Computed values

Task: estimate the WC result for Ag2BiSbF8 in I4/mmm (remark: doubtful: the cell and its end members may not have kept one structure).
Answer: ΔH_mix relative to AgBiF4 (P4/mmm) and AgSbF4 (P4/mmm) -0.099 meV per atom